Simulation summary

With hybrid DFT (HSE06), we obtain for SrGaN in P4/nmm (temperature: 100) (remark: without scattering by electrons; metallic, and in good metals electrons carry most of the heat; the lattice part leaves out scattering by electrons, so may be too high) a lattice thermal conductivity in its best direction at 100 K by the Boltzmann equation in HSE06 of 11.95 W/(m K), a mean lattice thermal conductivity with one isotope of each element at 100 K by the Boltzmann equation in HSE06 of 10.21 W/(m K), a lattice thermal conductivity along a at 100 K by the Boltzmann equation in HSE06 of 11.95 W/(m K), a lattice thermal conductivity along b at 100 K by the Boltzmann equation in HSE06 of 11.95 W/(m K) and a lattice thermal conductivity along c at 100 K by the Boltzmann equation in HSE06 of 5.91 W/(m K).